DFT results

Calculations on an O atom (neighbours Ga at 1.86 Å (which has 4 O), In at 2.06 Å (4 O), In at 2.14 Å (5 O)) in amorphous In-Ga-O with In:Ga = 1:2 (pristine, quenched model 8, 1 eV broadening, energies calibrated against the measured ZnO peak) with LAK with a full core hole on r2SCAN geometries (remark: such values missed their lab check; a learned potential made the glass) yield an O K-edge absorption onset at a cross section of 0.25 Mb of 531.75 eV, a centre of gravity of the oxygen K-edge X-ray absorption spectrum over 528–548 eV of 538.29 eV, an O K-edge XANES peak energy (peak 1 of 3) of 534.0 eV, an O K-edge photoabsorption peak location (no. 2 of 3) of 537.1 eV and an O K-edge XANES peak position (peak 3 of 3) of 540.5 eV.
Calculations on a C atom (in a molecule with no bond to the surface; bonded to 3 H and Si; one of 3 alike) of intact adsorbed SiMe3(OH) on amorphous SiO2 surface at a coverage of 4.1 OH per nm² (θ = 0.69 nm⁻²) with r2SCAN+rVV10 (remark: one small patch, and a learned potential made the glass; the surface is metastable, as it has a lower form) yield a bond distance R(C–H) of 1.09 angstrom, a bond distance R(C–Si) of 1.86 angstrom and a z coordinate relative to the highest non-hydrogen atom of the slab without adsorbate of 0.6 angstrom.
Calculations on Cl on O's site next to Zr on Al's site in alpha-Al2O3 [R-3c] (charge +1, spin 1/2, about C1 symmetry, nucleus: Al with 6 O at 1.84 to 2.00 Å, 3.46 Å from the atom with the most spin) with PBEsol on HSE06 geometries yield a ²⁷Al quadrupolar coupling constant of -4.65 MHz and a ∫(ρ↑ − ρ↓) dV over the atom's Voronoi cell of 0.006 electrons.
With rev-vdW-DF2, we obtain for the band of the O-H stretch of OH bonded to two Zr (one mode per cell) at the reacting site after the step O-H* + MoO2Cl2 → O-MoO2Cl* + HCl on hydroxylated (001)-oriented monoclinic ZrO2 surface with 7.5 × 10¹⁴ bridging OH/cm² (lateral cell size 1.1 nm²) (remark: the product may have lower forms) a mean bond distance of the stretching bonds of 0.971 angstrom.
Calculations on an O atom (bonded to 3 Ga; 2.78 Å from the defect) at an O vacancy (charge +2; the missing O was bonded to 3 Ga; nearest metals Ga at 2.2 Å, Ga at 2.2 Å, Ga at 2.8 Å, Ga at 2.9 Å and Ga at 3.5 Å) in amorphous In-Ga-O with In:Ga = 1:1 with DFT (r2SCAN) (remark: not checked against measurements; a learned potential made the glass; without the cell's charged background, about 0.2 eV higher per unit of positive charge; with the core hole its sign may differ) yield an initial-state contribution to the O 1s binding energy shift from the average over O atoms in the defect-free film of 0.08 eV and a change in the atom's initial-state O 1s binding energy on introducing the defect of -0.08 eV.
With DFT (r2SCAN), we obtain for a vacancy on the aluminum sublattice paired with carbon in an interstitial position (v_Al–C_i) in Al3V [I4/mmm, tetragonal] (vacant Al 2b site, D0_22 (TiAl3-type) lattice) a relaxation volume in a 256-site supercell of 1.3 Å3, a minimum interatomic distance between the defect atom and V of 1.93 angstrom and a separation between the C defect and the vacancy center of 1.78 angstrom.
With hybrid DFT (HSE06), we obtain for a chromium substitutional on zirconium (CrZr) in PbZrO3 [Pbam, orthorhombic] (remark: a charge may not be stable; this method missed its lab check on levels) a zero-phonon line energy E_ZPL for capture of an electron by the defect with charge 0 of 3.08 eV, a Franck-Condon shift dFC for capture of an electron by a center of charge 0 of 1.47 eV, an average phonon energy for electron capture in charge state 0 of 72 meV, a classical barrier for nonradiative electron capture in the 0 charge state of 0.44 eV, an emission maximum assuming radiative electron capture by a center of charge 0 of 1.60 eV and a PL FWHM (300 K, electron capture, initial charge 0) of 0.81 eV.
Calculations on an O atom (bonded to 2 In and 2 Zn; 2.41 Å from the defect) at interstitial H (charge -1; as H on metal; nearest metals Zn at 1.6 Å, Zn at 1.9 Å, In at 2.0 Å, Zn at 2.2 Å and In at 3.4 Å) in a-In–Ga–Zn–O with cation ratio In:Ga:Zn = 5:1:6 with LAK on r2SCAN geometries (remark: such values missed their lab check; a learned potential made the glass; usually not the lowest form at this charge) yield a C_Q(¹⁷O) of 2.24 MHz.
Calculations on the aqueous cleavage of the Si-N bond of Si(OH)3-N(CH3)SiH3 (a cluster model of SiCN) by F⁻ (3 further explicit waters, etchant at 1 mol/L, associative path) with LC-ωPBE-D3(BJ)/SMD//B3LYP-D4 (remark: this method missed its lab check; the change with temperature is unreliable; ωB97M-V's Si-N barriers are far below those from measured etch rates) yield a log10 of the Eyring rate constant per bond (s⁻¹) at 80 °C and 1 M etchant of 1.1.
Calculations on a C atom (in C2H6N; bonded to 3 H and N; one of 2 alike) of the adsorbed product of the step Ta(NMe2)5 → Ta(NMe2)4* + NMe2* on adsorbate-free Cu (111) facet (θ = 1.14 nm⁻²) with r2SCAN on r2SCAN+rVV10 geometries (remark: the product may have lower forms; the hole is probably overscreened in this small cell) yield a final-state Bader charge of C, including the core-hole charge of -0.78 e and an adsorbate's uptake of Bader electrons in response to core ionisation (overstates the charge transfer) of 0.58.
With transition-state theory on RPBE//r2SCAN+rVV10, we obtain for the reaction H(g) + CH3* → CH4(g) (abstraction by a radical) at a surface Si atom on otherwise H-covered 4H-SiC(11-20) (a neighbouring C bears H, 1.07 nm² cell) (remark: r2SCAN+rVV10 missed its lab check on barriers) a log10 r (r in s⁻¹ per free site), from the gas phase at 1 Torr and 1100 °C of 2.5, a log10 r (r in s⁻¹ per free site), from the gas phase at 1 Torr and 1350 °C of 2.9 and a log10 r (r in s⁻¹ per free site), from the gas phase at 1 Torr and 1600 °C of 3.3.
Calculations on the reaction SiH2Cl2* → SiH2Cl* + Cl* on Si-terminated NiSi2(111) precovered with 1.7 PF3 per nm² (1.15 nm² cell) with RPBE//rev-vdW-DF2 (remark: not checked against measurements; an adsorbed state may be short-lived) yield a reaction energy relative to isolated adsorbed species, without coadsorbate interactions of -1.00 eV.